{"compound": "monoclinic AlNbO4", "space_group": "C2/m", "system": "point defect Nb_i, in the growth that favours it most", "method": "r2SCAN with HSE06 band edges", "formation energy in the +5 charge state with the Fermi level at the valence band maximum [eV]": -10.02, "formation energy in the +4 charge state with the Fermi level at the valence band maximum [eV]": -8.00, "formation energy in the +3 charge state with the Fermi level at the valence band maximum [eV]": -5.80, "formation energy in the +2 charge state with the Fermi level at the valence band maximum [eV]": -2.91, "formation energy in the +1 charge state with the Fermi level at the valence band maximum [eV]": 0.85}
{"compound": "Ca3AuSn3", "space_group": "C2/m", "method": "r2SCAN", "electric field gradient Vzz at Au [×10²¹ V/m²]": 17.8, "EFG asymmetry (Au)": 0.21, "magnitude of the Au quadrupole coupling constant [MHz]": 235, "highest-frequency Au NQR line [MHz]": 118}
{"compound": "CsZnBP2O8", "space_group": "P-1", "system": "at 300 K", "method": "r2SCAN", "Γ_4ph as a percentage of Γ_total for heat-carrying phonons": 8, "Wigner coherence term as a percentage of total κL": 23}
{"compound": "Hf2MnRu", "space_group": "P4/mmm", "method": "r2SCAN + spin-orbit coupling", "Hf orbital magnetic moment (spin quantization axis along c) [μ_B]": -0.034, "Mn orbital magnetic moment (spin quantization axis along c) [μ_B]": -0.027, "Ru orbital magnetic moment (spin quantization axis along c) [μ_B]": 0.005, "Hf orbital moment for magnetization along the a axis [μ_B]": -0.046, "Ru orbital moment for magnetization along the a axis [μ_B]": 0.015}
{"compound": "Ir2FeAl", "space_group": "Fm-3m", "method": "r2SCAN", "universal elastic anisotropy (AU)": 0.98}
{"compound": "Ag2NpBr6", "space_group": "P-31m", "method": "r2SCAN+rVV10", "Np–Br nearest-neighbor distance [Å]": 2.78, "Ag–Br nearest-neighbor distance [Å]": 2.86}
{"compound": "non-crystalline Hf33.33O66.67 (at.%)", "system": "point defect Co_Hf", "method": "HSE06", "remark": "this method missed its lab check; a learned potential made the glass; often inside a band", "standard deviation over sites of the vertical charge transition level above the VBM, charge -2 to -3 [eV]": 0.19}
{"compound": "SrFeIrP2", "space_group": "I-4m2", "method": "r2SCAN + spin-orbit coupling", "magnetocrystalline anisotropy constant [MJ/m³]": 4.39, "anisotropy energy E_ani [meV per magnetic atom]": 2.5}